Calculated properties

DFT-PBEsol gives MgPd5Zn2 in I4/mmm, No. 139 a V/N of 14 A^3/atom. mBEEF predicts that FeCo5 in Cmmm, No. 65 has a magnetization M of 2.0 μ_B/atom. DFT (r2SCAN) predicts that TlNO2 in P3121, No. 152 ((0001) biaxial strain, ε = +1.2%) (remark: doubtful) has a directional harmonic mean hole mass ⟨1/mh*⟩⁻¹ of 1.666 m_e. DFT-PBEsol gives MgGeS3 in Pnma, No. 62 an E_f of -0.6 eV atom⁻¹.